First-principles data

Carbon replacing arsenic in gallium arsenide (GaAs) (dopant-favourable growth limit, (Δμ_C, Δμ_As) = (0, -0.9) eV with respect to the elements) was studied in r²SCAN with HSE06 band edges + a hydrogenic model with r²SCAN's band mass (remark: not checked against measurements), where its formation energy at the VBM for charge state 0 equals 2.18 eV.

Chlorine replacing oxygen in anatase titanium dioxide (I4_1/amd) (dopant-favourable growth limit, (Δμ_Cl, Δμ_O) = (-1.9, -3.99) eV with respect to the elements) was studied in r²SCAN with HSE06 band edges + a hydrogenic model with r²SCAN's band mass (remark: not converged with the cell's size; not checked against measurements), where its formation energy at the VBM for charge state 0 equals 1.79 eV.

Within r²SCAN with HSE06 band edges, platinum replacing germanium in zinc-blende GeSi (dopant-favourable growth limit, (Δμ_Pt, Δμ_Ge) = (-1.38, 0) eV with respect to the elements) (remark: the defect may not keep this charge in a larger cell; not checked against measurements) is found to have a formation energy at the VBM for charge state +2 of 1.72 eV.

Hafnium replacing indium in indium phosphide (InP) (dopant-favourable growth limit, (Δμ_Hf, Δμ_In) = (-2.2, 0) eV with respect to the elements) was studied in r²SCAN+rVV10 with HSE06 band edges + a hydrogenic model with r²SCAN's band mass (remark: not checked against measurements), where its formation energy at the VBM for charge state 0 equals 2.30 eV.

Chromium replacing hafnium in triclinic HZO (HfZrO4) (P-1) (ordered alloy, at the chemical-potential limit that minimizes the defect formation energy, μ_Cr = -4.49 eV and μ_Hf = -9.21 eV referenced to the elements) was studied in r²SCAN with HSE06 band edges (remark: not checked against measurements), where its formation energy at the VBM for charge state +2 equals -0.67 eV, its formation energy at the VBM for charge state +1 equals 0.24 eV, its formation energy at the VBM for charge state 0 equals 1.49 eV, its formation energy at the VBM for charge state -1 equals 3.36 eV, its formation energy at the VBM for charge state -2 equals 8.03 eV and its formation energy (EF = Eg/2) equals 0.67 eV.

Within r²SCAN+rVV10 with HSE06 band edges, boron replacing selenium in 2H-molybdenum diselenide (P6_3/mmc) (dopant-favourable growth limit, (Δμ_B, Δμ_Se) = (-0.07, -0.51) eV with respect to the elements) (remark: not checked against measurements) is found to have a formation energy at the VBM for charge state 0 of 3.08 eV, a formation energy at the VBM for charge state -1 of 3.38 eV and a formation energy (EF = Eg/2) of 2.68 eV.

Within r²SCAN with HSE06 band edges, an interstitial hydrogen atom in 4H-silicon carbide (dopant-favourable growth limit, μ_H − μ_H(elemental) = -0.71 eV) (remark: a lower state may be missing; not checked against measurements) is found to have a formation energy at the VBM for charge state +1 of 1.34 eV, a formation energy at the VBM for charge state 0 of 3.74 eV, a formation energy at the VBM for charge state -1 of 4.97 eV and a formation energy (EF = Eg/2) of 2.91 eV.

Bismuth replacing tellurium in alpha-germanium telluride (R3m) (dopant-favourable growth limit, (Δμ_Bi, Δμ_Te) = (-0.68, -0.08) eV with respect to the elements) was studied in r²SCAN+rVV10 with HSE06 band edges + a hydrogenic model with r²SCAN's band mass (remark: not checked against measurements), where its formation energy at the VBM for charge state 0 equals 1.61 eV.

Within r²SCAN with HSE06 band edges, a substitutional cadmium dopant in cubic diamond (carbon) (dopant-favourable growth limit, (Δμ_Cd, Δμ_C) = (0, 0.12) eV with respect to the elements) (remark: not converged with the cell's size; the defect may not keep this charge in a larger cell; an unsure finite-size correction; not checked against measurements) is found to have a formation energy at the VBM for charge state +3 of 14.63 eV.

Molybdenum replacing germanium in tetragonal GeSi3 (P-4m2) (ordered alloy, at the chemical-potential limit that minimizes the defect formation energy, μ_Mo = -1.41 eV and μ_Ge = 0 eV referenced to the elements) was studied in r²SCAN with HSE06 band edges (remark: the defect may not keep this charge in a larger cell; not checked against measurements), where its formation energy at the VBM for charge state -2 equals 6.36 eV.

An interstitial ruthenium atom in sinoite (disilicon dinitride oxide) (dopant-favourable growth limit, μ_Ru − μ_Ru(elemental) = 0 eV) was studied in r²SCAN with HSE06 band edges (remark: a lower state may be missing; not checked against measurements), where its formation energy at the VBM for charge state +1 equals 2.12 eV, its formation energy at the VBM for charge state 0 equals 5.55 eV, its formation energy at the VBM for charge state -1 equals 9.57 eV, its formation energy at the VBM for charge state -2 equals 13.85 eV and its formation energy (EF = Eg/2) equals 5.42 eV.

Zirconium replacing indium in rhombohedral indium gallium zinc oxide (ZnInGaO4) (R3m) (dopant-favourable growth limit, (Δμ_Zr, Δμ_In) = (-5.1, -0.02) eV with respect to the elements) was studied in r²SCAN with HSE06 band edges + a hydrogenic model with r²SCAN's band mass (remark: not checked against measurements), where its formation energy at the VBM for charge state 0 equals 0.72 eV.

Interstitial Zn in beta-Ga2O3 (C2/m) (in the growth that favours it most, with chemical potentials relative to the elements of -0.3 eV for Zn) was studied in r²SCAN with HSE06 band edges (remark: a lower state may be missing; not checked against measurements), where its formation energy at the VBM for charge state +2 equals -3.52 eV and its formation energy (EF = Eg/2) equals 0.68 eV.

Within r²SCAN with HSE06 band edges, silver replacing zirconium in t-zirconia (dopant-favourable growth limit, (Δμ_Ag, Δμ_Zr) = (0, -8.96) eV with respect to the elements) (remark: not checked against measurements) is found to have a formation energy at the VBM for charge state +1 of 2.85 eV, a formation energy at the VBM for charge state 0 of 4.29 eV, a formation energy at the VBM for charge state -1 of 5.85 eV, a formation energy at the VBM for charge state -2 of 7.85 eV, a formation energy at the VBM for charge state -3 of 10.49 eV and a formation energy (EF = Eg/2) of 1.93 eV.

Calcium replacing silicon in alpha-silicon nitride (6c site, 4 N neighbors, mean distance 1.74 Å, chemical potentials giving the lowest formation energy: Δμ(Ca) = -2.39 eV, Δμ(Si) = -1.6 eV (elemental references)) was studied in r²SCAN with HSE06 band edges + a polaron self-interaction correction (remark: not converged with the cell's size; not checked against measurements), where its formation energy at the VBM for charge state -1 equals 7.18 eV and its formation energy (EF = Eg/2) equals 4.11 eV.

Within r²SCAN with HSE06 band edges, lanthanum replacing dysprosium in cubic dysprosium oxide (Dy2O3) (Ia-3) (Wyckoff 8a site with 6 O neighbours, mean distance 2.28 Å, under the most favourable growth conditions, Δμ_La = -7.53 eV and Δμ_Dy = -7.83 eV relative to the elemental phases) (remark: the guest's 4f shell is frozen; not checked against measurements) is found to have a formation energy at the VBM for charge state 0 of 0.34 eV, a formation energy at the VBM for charge state -1 of 5.66 eV and a formation energy (EF = Eg/2) of 0.34 eV.

An interstitial hydrogen atom in c-boron arsenide (dopant-favourable growth limit, μ_H − μ_H(elemental) = -0.71 eV) was studied in r²SCAN with HSE06 band edges (remark: not checked against measurements), where its formation energy at the VBM for charge state +1 equals 2.40 eV, its formation energy at the VBM for charge state 0 equals 3.07 eV, its formation energy at the VBM for charge state -1 equals 4.13 eV and its formation energy (EF = Eg/2) equals 3.07 eV.

Within r²SCAN with HSE06 band edges, interstitial Ni in α-AlF3 (R-3c) (in the growth that favours it most, with chemical potentials relative to the elements of 0 eV for Ni) (remark: a lower state may be missing; an unsure finite-size correction; not checked against measurements) is found to have a formation energy at the VBM for charge state +4 of -6.27 eV, a formation energy at the VBM for charge state +3 of -7.03 eV and a formation energy at the VBM for charge state +2 of -7.20 eV.

An interstitial arsenic atom in quartz-type germanium dioxide (chemical potentials referenced to the elemental phases) was studied in hybrid DFT (HSE06) (remark: a lower state may be missing; an unsure finite-size correction; not checked against measurements), where its formation energy at the VBM for charge state +5 equals -6.56 eV.

Within r²SCAN with HSE06 band edges, an interstitial copper atom in aluminum arsenide (AlAs) (dopant-favourable growth limit, μ_Cu − μ_Cu(elemental) = 0 eV) (remark: a lower state may be missing; not checked against measurements) is found to have a formation energy at the VBM for charge state +1 of 0.28 eV, a formation energy at the VBM for charge state 0 of 2.31 eV, a formation energy at the VBM for charge state -1 of 4.36 eV and a formation energy (EF = Eg/2) of 1.32 eV.

Within r²SCAN+rVV10 with HSE06 band edges + a polaron self-interaction correction, gallium replacing boron in hexagonal boron nitride (dopant-favourable growth limit, (Δμ_Ga, Δμ_B) = (-0.39, -1.77) eV with respect to the elements) (remark: not converged with the cell's size; not checked against measurements) is found to have a formation energy at the VBM for charge state +1 of 2.47 eV.

As on Al's site in InAl7N8 (Cm) (an ordered alloy, on the 2a site with 4 N neighbours at a mean 1.91 Å, with chemical potentials relative to the elements of -0.78 eV for As and -3.06 eV for Al) was studied in r²SCAN with HSE06 band edges (remark: an unsure finite-size correction; not checked against measurements), where its formation energy at the VBM for charge state -3 equals 17.51 eV.

Nickel replacing aluminum in monoclinic Al3YN4 (Cm) (chemically ordered alloy, 2a site, 4 N neighbors, mean bond length 1.96 Å, elemental reservoirs) was studied in hybrid DFT (HSE06) (remark: a hybrid suits this metal reservoir poorly; not checked against measurements), where its formation energy at the VBM for charge state -2 equals 8.11 eV.

Within r²SCAN+rVV10 with HSE06 band edges, Sb on S's site in 2H-WS2 (P63/mmc) (in the growth that favours it most, with chemical potentials relative to the elements of 0 eV for Sb and -1.37 eV for S) (remark: not converged with the cell's size; not checked against measurements) is found to have a formation energy at the VBM for charge state -1 of 1.78 eV and a formation energy (EF = Eg/2) of 0.99 eV.